{"compound": "HfZrTiPd4As4", "space_group": "Pm", "method": "r²SCAN", "distance between the nearest palladium and arsenic atoms [Å]": 2.45, "distance between the nearest zirconium and arsenic atoms [Å]": 2.65, "distance between the nearest titanium and arsenic atoms [Å]": 2.69, "distance between the nearest hafnium and arsenic atoms [Å]": 2.71}
{"compound": "FrAgCl3", "space_group": "Pm-3m", "method": "r2SCAN+rVV10", "distance between the nearest silver and chlorine atoms [Å]": 2.57, "distance between the nearest francium and chlorine atoms [Å]": 3.63}
{"compound": "Y8CAs3Te3", "space_group": "R-3m", "method": "r2SCAN+rVV10", "distance between the nearest yttrium and carbon atoms [Å]": 2.55, "distance between the nearest yttrium and arsenic atoms [Å]": 2.81, "distance between the nearest yttrium and tellurium atoms [Å]": 3.08}
{"compound": "Cs2CrI2Cl2", "space_group": "Cmce", "method": "r2SCAN+U+rVV10", "distance between the nearest chromium and chlorine atoms [Å]": 2.39, "distance between the nearest chromium and iodine atoms [Å]": 2.80, "distance between the nearest cesium and chlorine atoms [Å]": 3.54}
{"compound": "HfNbMo", "space_group": "I4mm", "method": "r²SCAN", "distance between the nearest niobium and molybdenum atoms [Å]": 2.72, "distance between the nearest hafnium and molybdenum atoms [Å]": 2.90}
{"compound": "TlBa2LaSe4", "space_group": "P2/m", "method": "r2SCAN+rVV10", "distance between the nearest lanthanum and selenium atoms [Å]": 3.02, "distance between the nearest barium and selenium atoms [Å]": 3.19, "distance between the nearest thallium and selenium atoms [Å]": 3.22}
{"compound": "Dy2Al", "space_group": "Pnma", "method": "r²SCAN", "distance between the nearest dysprosium and aluminum atoms [Å]": 3.05}
{"compound": "K2FeCr2O8·2H2O", "space_group": "P-1", "method": "r2SCAN+U", "distance between the nearest oxygen and hydrogen atoms [Å]": 0.98, "distance between the nearest chromium and oxygen atoms [Å]": 1.63, "distance between the nearest iron and oxygen atoms [Å]": 2.06, "distance between the nearest potassium and oxygen atoms [Å]": 2.71}